We ran r2SCAN+rVV10 on anatase TiO2 with 1 Zn for Ti and 2 Ta for Ti in 16 formula units (lowest arrangement found, stress-free, space group P-4m2) (remark: not checked against measurements) and found that its effective number of nearest neighbors around Zn is 5.4, its maximum displacement of zinc atoms from their ideal sites is 0.00 Å, its avg. bond distance for Ta is 1.971 Å, its length of the shortest bond to any tantalum atom is 1.927 Å, its effective number of nearest neighbors around Ta is 5.9 and its maximum displacement of tantalum atoms from their ideal sites is 0.05 Å.

We ran r2SCAN+rVV10 on SrHfO$_3$ (perovskite, 8 f.u. cell, 1 Zn in place of Sr) (stress-free, space group Pm) (remark: not checked against measurements) and found that its effective number of nearest neighbors around Zn is 3.8, its maximum displacement of zinc atoms from their ideal sites is 0.80 Å, its avg. bond distance for Hf is 2.080 Å, its length of the shortest bond to any hafnium atom is 2.033 Å, its effective number of nearest neighbors around Hf is 5.9 and its maximum displacement of hafnium atoms from their ideal sites is 0.10 Å.

We ran r2SCAN+rVV10 on w-ZnO:Ca with Ca at 25% of cation sites ((0001) film, in-plane biaxial strain +2%, a single quasi-random Zn$_{36}$Ca$_{12}$O$_{48}$ configuration) and found that its effective coordination number around Zn is 4.0, its mean bond length of zinc atoms is 1.990 Å, its effective coordination number around Ca is 4.3, its mean bond length of calcium atoms is 2.245 Å, its effective coordination number around O is 3.7 and its mean bond length of oxygen atoms is 2.026 Å.

When ZnO in the flat-layer P6_3/mmc-type hexagonal structure (planarity imposed), 4.17% of cation sites occupied by Co (σ = 0, single SQS configuration, Zn$_{46}$Co$_2$O$_{48}$) is calculated with r2SCAN+rVV10, the effective coordination number around Zn is 4.4, the mean bond length of zinc atoms is 2.024 Å, the effective coordination number around Co is 4.5, the mean bond length of cobalt atoms is 2.025 Å, the effective coordination number around O is 4.4 and the mean bond length of oxygen atoms is 2.024 Å.

When rock-salt ZnO co-doped with 16.7 at.% Li and 16.7 at.% Ga (cation basis) (σ = 0, single SQS configuration, Zn$_{32}$Li$_8$Ga$_8$O$_{48}$) is calculated with r2SCAN+rVV10, the effective coordination number around Zn is 5.8, the mean bond length of zinc atoms is 2.112 Å, the effective coordination number around Ga is 5.9, the mean bond length of gallium atoms is 2.004 Å, the effective coordination number around Li is 5.8 and the mean bond length of lithium atoms is 2.146 Å.

When layered hexagonal (held flat) ZnO with Na on 4.17% of the cation sites and Ga on 4.17% of the cation sites (stress-free, one quasi-random Zn44Na2Ga2O48 cell) is calculated with r2SCAN+rVV10, the effective coordination number around Zn is 4.4, the mean bond length of zinc atoms is 2.024 Å, the effective coordination number around Na is 4.8, the mean bond length of sodium atoms is 2.204 Å, the effective coordination number around Ga is 4.8 and the mean bond length of gallium atoms is 1.938 Å.